1. Sr<sub>3</sub>GeO<sub>5</sub> (P-43m): HSE06 calculated E<sub>gap</sub> 3.86 eV
2. ZnInAlS<sub>4</sub> (I-4), lattice parameters set to ZnGaAlS<sub>4</sub> values: HISS calculated E<sub>gap</sub> 4.04 eV
3. InGaO<sub>3</sub> II: HSE06 calculated E<sub>gap</sub> 3.28 eV; vs experimental value: InGaO3 (β-Ga2O3 type, C2/m): band gap = 3.3 eV (approximate)
4. CdRhF<sub>6</sub> (R-3), lattice parameters set to HgRhF<sub>6</sub> values: HISS calculated E<sub>gap</sub> 3.55 eV
5. BaSrCaWO<sub>6</sub> (F-43m), lattice parameters set to BaSrCaSeO<sub>6</sub> values: GLLB-SC calculated E<sub>gap</sub> 5.39 eV
6. In<sub>3</sub>Al<sub>2</sub>As<sub>2</sub>Bi<sub>3</sub> (Imm2), lattice parameters set to In<sub>3</sub>Al<sub>2</sub>As<sub>2</sub>Sb<sub>3</sub> values: WC calculated E<sub>gap</sub> 0.00 eV
7. Cu<sub>2</sub>Au (Immm), lattice parameters set to Pd<sub>2</sub>Au values: HSE12s calculated E<sub>gap</sub> 0.00 eV
8. MnSnF<sub>6</sub> (P-1): SCAN+rVV10 (remark: not the ground state) calculated E<sub>gap</sub> 2.07 eV